orthorhombic HfO2(100) film on an amorphous Al2O3 substrate, Al atom (bonded to 5 O at 1.76 to 1.95 Å; 5.0 Å into the amorphous Al2O3 from the interface) in a stack / r2SCAN ΔSCF on HSE06 geometries (remark: atoms' shifts narrowly missed their lab check; one small model of the interface; the frozen core made Al's shifts 12% off in test molecules) / ΔBE(Al 2p) vs. the amorphous Al2O3 interior mean -0.06 eV
amorphous Al2O3 on amorphous SiO2, Al atom (bonded to 4 O at 1.74 to 1.82 Å; 4.7 Å from the defect's centre; 1.9 Å into the amorphous Al2O3 from the interface) at interstitial H (charge +1; 1.9 Å into the amorphous SiO2 from the interface) in a stack / PBEsol ΔSCF on HSE06 geometries (remark: atoms' shifts narrowly missed their lab check; one small model of the interface; the frozen core made Al's shifts 12% off in test molecules) / Al 2p chemical shift relative to the same atom in the absence of the defect 0.34 eV / Al 2p chemical shift due to initial-state effects, relative to the same atom in the defect-free system 0.29 eV / final-state contribution to the Al 2p core-level shift relative to the same atom without the defect 0.05 eV